First-principles data

compound & space group & functional & remark & highest zone-center phonon frequency [cm-1] \\
\hline
BaZnInGa$_{2}$ & Imm2 & PBEsol & without LO-TO splitting & 191 \\
BaZnGa & Pnma & PET-MAD-S 1.6 (machine-learned potential) & without LO-TO splitting & 145 \\
AgCdInS$_{3}$ & Cm & PBEsol & without LO-TO splitting & 329 \\
MgRuRhSi & F$\bar{4}$3m & SevenNet-l3i5 (machine-learned potential) & without LO-TO splitting & 300 \\
RhPdAgIn & F$\bar{4}$3m & MACE-MPA-0 (machine-learned potential) & without LO-TO splitting & 159 \\
YIrO$_{4}$ & P2$_{1}$/c & SevenNet-0 (machine-learned potential) & without LO-TO splitting & 645 \\
PtNi$_{2}$B & Cmcm & PET-OMat-S (machine-learned potential) & without LO-TO splitting & 552 \\
TiCu$_{2}$Al$_{4}$ & R3m & PET-OMAD-S (machine-learned potential) & without LO-TO splitting & 339 \\
Sr$_{4}$IrPd & C2/c & PBEsol & without LO-TO splitting & 169 \\
MgMnAu$_{2}$ & P4/mmm & MACE-MPA-0 (machine-learned potential) & without LO-TO splitting & 230 \\
InGa$_{4}$PSb$_{4}$ & R3m & PET-OMat-S (machine-learned potential) & without LO-TO splitting & 297 \\
Ti$_{3}$Pd$_{2}$ & P4/mmm & PBEsol & without LO-TO splitting & 270 \\
MgAgCu & P4/nmm & PBEsol & without LO-TO splitting & 261 \\
Ni6In2N & Fm-3m & SevenNet-0 (machine-learned potential) & without LO-TO splitting & 551 \\
Pt$_{5}$Ag$_{6}$ & C2/m & EAM (force field) & without LO-TO splitting & 199 \\
IrCo2Ga & F-43m & MACE-MPA-0 (machine-learned potential) & without LO-TO splitting & 198 \\
ScHf2Rh4Zn & R-3m & PBEsol & without LO-TO splitting & 261 \\
Ta$_{7}$Mo & R$\bar{3}$m & PET-OMat-S (machine-learned potential) & without LO-TO splitting & 182 \\
Cd4HgTe5 & Cm & PET-OMat-S (machine-learned potential) & without LO-TO splitting & 140 \\
Zr$_{2}$Ti$_{2}$C$_{3}$ & C2/m & PET-OMat-S (machine-learned potential) & without LO-TO splitting & 619 \\
Ta$_{4}$Pd & Fmmm & PET-OMat-S (machine-learned potential) & without LO-TO splitting & 171 \\
Hf$_{2}$Mn$_{3}$Ga & P6$_{3}$/mmc & SevenNet-l3i5 (machine-learned potential) & without LO-TO splitting & 265 \\
Co4Ni & Immm & PBEsol & without LO-TO splitting & 259 \\
Fe4Co3 & I4/mmm & PET-OMat-S (machine-learned potential) & without LO-TO splitting & 289 \\